First-principles data

When ordered Y2NBr1.5Cl1.5 (Cm) is calculated with TPSS (remark: doubtful: it includes the strain energy of another functional's geometry), the energy of mixing ΔE_mix (reference states: Y2NCl3 and Y2NBr3, both in space group C2/m) is 0.167 meV per atom.